Calculations on an O atom (bonded to 1 In and 3 Ga; 2.81 Å from the defect) at an O vacancy holding one H (charge -1; as H on metal; the missing O was bonded to 2 In and 2 Ga; nearest metals Ga at 1.6 Å, Ga at 1.7 Å, In at 2.5 Å, In at 2.9 Å and In at 3.5 Å) in a-InGaZnO (In:Ga:Zn = 3:2:1) with LAK on r2SCAN geometries (remark: such values missed their lab check; a learned potential made the glass; metals trap two of the electrons, and in HSE06 such forms are almost never as stable as charge +1; includes a lasting rearrangement of the glass) yield a quadrupole coupling C_Q of ¹⁷O of 2.21 MHz.
Calculations on an O atom (bonded to 2 Ga and 1 Zn; 2.65 Å from the defect) at an O vacancy (charge 0; the missing O was bonded to 2 Ga and 1 Zn; nearest metals Ga at 1.4 Å, Ga at 1.6 Å, Zn at 2.3 Å, Ga at 2.8 Å and Ga at 3.2 Å) in amorphous gallium-zinc oxide (5:1 Ga:Zn) with DFT-r2SCAN (remark: such values missed their lab check; a learned potential made the glass) yield a quadrupole coupling C_Q of ¹⁷O of 6.05 MHz and a field-gradient asymmetry η of 0.23.
With HSE06 on r2SCAN geometries, we obtain for an O atom (bonded to 3 In and 1 Ga; 2.95 Å from the defect) at an O vacancy holding one H (charge +1; as H on metal; the missing O was bonded to 4 In; nearest metals In at 2.2 Å, In at 2.2 Å, In at 2.4 Å, In at 2.6 Å and In at 3.6 Å) in amorphous indium-gallium oxide (2:1 In:Ga) (remark: such values missed their lab check; a learned potential made the glass) a quadrupole coupling C_Q of ¹⁷O of -1.43 MHz.
Calculations on an O atom (bonded to 1 In and 3 Zn; 2.94 Å from the defect) at two interstitial H from a split H2 (charge 0; as one H on metal and a hydroxyl; the metals nearest to either H are Zn at 1.7 Å, Zn at 1.8 Å, Zn at 2.2 Å, In at 2.6 Å and In at 2.8 Å) in a-InGaZnO (In:Ga:Zn = 2:1:3) with DFT-r2SCAN (remark: such values missed their lab check; a learned potential made the glass) yield a quadrupole coupling C_Q of ¹⁷O of -1.41 MHz and a field-gradient asymmetry η of 0.68.
With DFT-r2SCAN, we obtain for an O atom (bonded to 3 Ga; to 1 In and 2 Ga without the defect; 3.47 Å from the defect) at interstitial H (charge +1; as a hydroxyl; nearest metals Ga at 2.3 Å, Ga at 2.7 Å, In at 2.7 Å, Ga at 2.8 Å and Ga at 2.9 Å) in amorphous indium-gallium oxide (1:2 In:Ga) (remark: such values missed their lab check; a learned potential made the glass; includes a lasting rearrangement of the glass) a quadrupole coupling C_Q of ¹⁷O of 4.62 MHz and a field-gradient asymmetry η of 0.73.
With LAK on r2SCAN geometries, we obtain for an O atom (bonded to 2 Ga and 1 Zn; 3.39 Å from the defect) at interstitial H (charge -1; as a hydroxyl; nearest metals Ga at 2.4 Å, Zn at 2.4 Å, Zn at 2.5 Å, Ga at 3.0 Å and Ga at 3.4 Å) in amorphous gallium-zinc oxide (2:1 Ga:Zn) (remark: such values missed their lab check; a learned potential made the glass; metals trap two of the electrons; includes a lasting rearrangement of the glass) a quadrupole coupling C_Q of ¹⁷O of 4.85 MHz.
Calculations on an O atom (bonded to 2 In and 2 Zn; 3.60 Å from the defect) at interstitial H (charge -1; as a hydroxyl; nearest metals Zn at 2.4 Å, In at 2.6 Å, Ga at 2.6 Å, In at 2.7 Å and In at 2.9 Å) in a-InGaZnO (In:Ga:Zn = 3:1:1) with HSE06 on r2SCAN geometries (remark: such values missed their lab check; a learned potential made the glass; metals trap two of the electrons, and in HSE06 such forms are almost never as stable as charge +1; includes a lasting rearrangement of the glass) yield a quadrupole coupling C_Q of ¹⁷O of 2.47 MHz.
With LAK on r2SCAN geometries, we obtain for an O atom (bonded to 3 In; 3.71 Å from the defect) at interstitial H (charge -1; as a hydroxyl; nearest metals In at 2.4 Å, In at 2.6 Å, In at 2.6 Å, In at 2.9 Å and In at 2.9 Å) in non-crystalline In2O3 (remark: such values missed their lab check; a learned potential made the glass; it may ionize in a larger cell; metals trap two of the electrons, and in HSE06 such forms are almost never as stable as charge +1; includes a lasting rearrangement of the glass) a quadrupole coupling C_Q of ¹⁷O of 4.92 MHz.
With HSE06 on r2SCAN geometries, we obtain for an O atom (bonded to 4 Zn; 2.76 Å from the defect) at interstitial H (charge -1; as H on metal; nearest metals Zn at 1.7 Å, Zn at 1.7 Å, Zn at 2.9 Å, Zn at 3.1 Å and Zn at 3.2 Å) in amorphous indium-zinc oxide (1:5 In:Zn) (remark: such values missed their lab check; a learned potential made the glass; usually not the lowest form at this charge) a quadrupole coupling C_Q of ¹⁷O of 2.17 MHz.
Calculations on an O atom (bonded to 1 In and 2 Zn; to 1 In and 3 Zn without the defect; 2.84 Å from the defect) at interstitial H (charge -1; as H on metal; nearest metals Zn at 1.6 Å, Zn at 1.7 Å, In at 3.0 Å, Zn at 3.0 Å and In at 3.1 Å) in amorphous indium-zinc oxide (1:3 In:Zn) with LAK on r2SCAN geometries (remark: such values missed their lab check; a learned potential made the glass; the structure isn't a minimum in HSE06; usually not the lowest form at this charge; the sign means little, as η is near 1) yield a quadrupole coupling C_Q of ¹⁷O of 0.98 MHz.
Calculations on an O atom (bonded to 4 In; 3.62 Å from the defect) at an O vacancy holding one H (charge +1; as H on metal; the missing O was bonded to 2 In and 2 Zn; nearest metals In at 1.9 Å, Zn at 2.0 Å, Zn at 2.4 Å, In at 2.6 Å and Ga at 3.5 Å) in a-InGaZnO (In:Ga:Zn = 5:1:3) with DFT-r2SCAN (remark: such values missed their lab check; a learned potential made the glass) yield a quadrupole coupling C_Q of ¹⁷O of 3.57 MHz and a field-gradient asymmetry η of 0.69.
With DFT-r2SCAN, we obtain for an O atom (bonded to 2 In and 1 Ga at 1.81 to 2.16 Å) in amorphous indium-gallium oxide (1:1 In:Ga) (melt-quench model no. 5, without defects) (remark: such values missed their lab check; a learned potential made the glass) a quadrupole coupling C_Q of ¹⁷O of -4.25 MHz and a field-gradient asymmetry η of 0.83.